First-principles data

crystal  symmetry  theory  result
Zr₆AgO  P1̄, triclinic  r²SCAN  real relative permittivity (n² − k²) at 633 nm -0.45; optical dielectric constant (imaginary part, 633 nm) 22
Ni₅Ir  C2/m, monoclinic  r²SCAN  dNN(Ni–Ni) 2.47 angstrom; minimum Ni–Ir interatomic distance 2.52 angstrom
Ca₃PbSe₄  Cmmm, orthorhombic  r2SCAN shifted to the HSE06 gap + SOC  calculated optical absorption onset relative to Eg 0.03 eV; direct absorption edge (α = 10 μm⁻¹) 3.13 eV; direct contribution to the absorption coefficient at 589 nm 0.00 per μm; theoretical maximum power conversion efficiency of a 0.5 μm thick solar cell from direct absorption 10.7 %
KAgPtF₆  P3̄1c, trigonal  r²SCAN  electric field gradient (EFG) Vzz at potassium nuclei 1.62 ×10²¹ V/m²; electric field gradient asymmetry η at the potassium nucleus 0.00; magnitude of the K quadrupole coupling constant 2.36 MHz; highest NQR transition frequency for K 1.18 MHz; electric field gradient (EFG) Vzz at silver nuclei 5.97 ×10²¹ V/m²; electric field gradient asymmetry η at the silver nucleus 0.00
Sr₃VO₆  Cmc2₁, orthorhombic  r²SCAN  maximum spin moment within an atomic sphere 0.45 μB; energy by which the best altermagnetic configuration is favored over the best non-altermagnetic one -3.7 meV per magnetic atom
CsRbNiH₆  P3m1, trigonal  r2SCAN+rVV10  electron DOS effective mass 1.8 m_e; effective density of states in the conduction band at room temperature 6.1e+19 cm⁻³; E_CB2 − E_CB1 1.42 eV; effective mass of holes 5.6 m_e; hole DOS mass mdh 6.1 m_e; 300 K effective density of valence-band states NV 3.8e+20 cm⁻³
YbCuPb  P63/mmc  r²SCAN  formation enthalpy -0.4 eV atom⁻¹
Ta₆VAl  Pm3̄, cubic  r²SCAN  d ln M/d ln V 7.31; hydrostatic bulk modulus 184 GPa
LaAu₆Al₄  P6̄m2, hexagonal  r²SCAN  average partial charge on lanthanum by Bader partitioning 1.63 e; average partial charge on gold by Bader partitioning -1.40 e; average partial charge on aluminum by Bader partitioning 1.70 e
Ba₂In₃Sn  Cm, monoclinic  r²SCAN  C11 68.5 GPa; C12 17.1 GPa; C13 18.2 GPa; C22 70.0 GPa; C23 27.7 GPa; C33 43.7 GPa
RhF₃  Pnma, orthorhombic  r2SCAN shifted to the HSE06 gap  direct absorption edge (α = 1 μm⁻¹) 3.13 eV; calculated optical absorption onset relative to Eg 0.14 eV; direct absorption edge (α = 10 μm⁻¹) 3.56 eV; direct contribution to the absorption coefficient at 589 nm 0.00 per μm; theoretical maximum power conversion efficiency of a 0.5 μm thick solar cell from direct absorption 3.1 %
Fe₅Al₂  R3̄m, rhombohedral  r²SCAN  real relative permittivity (n² − k²) at 633 nm -3.7; optical dielectric constant (imaginary part, 633 nm) 17
NaSbH₂Cl₈  C2/m, monoclinic  r2SCAN+rVV10 shifted to the HSE06 gap  refractive index nb at 589 nm 1.75; real part of the refractive index at 589 nm with the electric field 10° off the a axis 1.77; refractive index at 589 nm for light polarized nearly perpendicular to the ab plane 1.80
Sr₄HfZr₃O₁₂  P1̄, triclinic  r²SCAN  calculated band gap in the presence of spin-orbit coupling 4.35 eV
CsNaAsCl₆  P312, trigonal  r2SCAN+rVV10  occupation n_5p per Cs atom 6.0; Cs 5p-band center vs. VBM (occupied states) -6.95 eV; occupation n_4s per As atom 1.7; As 4s-band center vs. VBM (occupied states) -10.70 eV; occupation n_4p per As atom 2.3; occupation n_3p per Cl atom 5.5
Sc₅Cr₂C₇  Cmmm, orthorhombic  r²SCAN  average volume of scandium atoms by Bader partitioning 10.0 Å³; average volume of chromium atoms by Bader partitioning 11.7 Å³; average volume of carbon atoms by Bader partitioning 13.0 Å³
CaNi₂Ga₂  P4/nmm, tetragonal  r²SCAN  electric field gradient (EFG) Vzz at calcium nuclei 0.60 ×10²¹ V/m²; electric field gradient asymmetry η at the calcium nucleus 0.00; magnitude of the Ca quadrupole coupling constant 0.592 MHz; highest NQR transition frequency for Ca 0.127 MHz
K₂Hg₇  P3̄m1, trigonal  r²SCAN  interband ε2 averaged over 800–2500 nm 21
Ca₃Ga₂Sn₄  C2/m, monoclinic  r²SCAN  plasma frequency ωp 2.25 eV; rms electron group velocity at EF 4.81 ×10⁵ m/s; interconnect figure of merit ρλ 51.9 ×10⁻¹⁶ Ω m²; minimum unscreened plasma frequency 1.28 eV; maximum plasma energy ħω_p 3.02 eV; product of bulk resistivity and mean free path (ρ0λ) along the optimal axis 32.6 ×10⁻¹⁶ Ω m²
RhPdB  Fdd2, orthorhombic  r²SCAN  450 nm reflectance 48 %; 550 nm reflectance 49 %; 633 nm reflectance 52 %; 650 nm reflectance 53 %
VW2Si6  C222  r²SCAN  bulk modulus B 221 GPa
BaSc₂Se₄  Pnma, orthorhombic  r2SCAN+rVV10  average volume of barium atoms by Bader partitioning 25.6 Å³; average volume of scandium atoms by Bader partitioning 10.9 Å³; average volume of selenium atoms by Bader partitioning 33.0 Å³
La₈CoRhPd₂  P2/m, monoclinic  r²SCAN  occupation n_5d per La atom 2.2; La 5d-band center vs. EF (occupied states) -1.56 eV; occupation n_4f per La atom 0.2; La 4f-band center vs. EF (occupied states) -1.82 eV; occupation n_3d per Co atom 7.9; Co 3d-band center vs. EF (occupied states) -1.80 eV
Ti6AlC4  Cmcm  r²SCAN  ρλ along the worst axis 24.4 ×10⁻¹⁶ Ω m²
NiPdIn₂  Fm3̄m, cubic  r²SCAN  average volume of nickel atoms by Bader partitioning 14.3 Å³; average volume of palladium atoms by Bader partitioning 18.2 Å³; average volume of indium atoms by Bader partitioning 16.5 Å³
Ba₂Ni(BO₃)₂  R3̄m, rhombohedral  r2SCAN+U  E above hull 5 meV per atom; ρ 5.51 g/cm3
NbCoRh  Ima2  r²SCAN  density of states at the Fermi level 0.59 per eV per atom
AgRhTe4  P2/m  r2SCAN+rVV10  occupation n_5p per Te atom 4.2; Te 5p-band center vs. EF (occupied states) -3.27 eV
Y₂PdCu  P4/mmm, tetragonal  r²SCAN  imaginary part of the dielectric constant due to interband transitions at 0.5 eV 45; imaginary part of the dielectric constant due to interband transitions at 0.75 eV 32; imaginary part of the dielectric constant due to interband transitions at 1 eV 17; imaginary part of the dielectric constant due to interband transitions at 1.25 eV 15; imaginary part of the dielectric constant due to interband transitions at 1.5 eV 10; imaginary part of the dielectric constant due to interband transitions at 2 eV 6.7
AcSI  R3̄m, rhombohedral  HSE06  calculated minimum direct energy gap 4.23 eV; calculated band gap in the presence of spin-orbit coupling 3.85 eV; calculated SOC-corrected minimum direct gap 4.19 eV
Sc₄Mg  I4/mmm, tetragonal  r²SCAN  magnetization 0.26 T; DOS spin polarization at EF 1 %
TaMo3Fe8  P3m1  r²SCAN  volume per atom 13 A^3/atom